* monoclinic CuHg₂InTe₄ [Cm], (010) biaxial strain, ε = +3.6%: DFT (r2SCAN) first-shell Hg bond distance (max.) 2.932 angstrom, (010) out-of-plane strain -2.766 %
* H2HgNCl [Pmma], -0.5% uniaxial strain along [010]: HSE06+D3 first-shell Hg bond distance (max.) 2.086 angstrom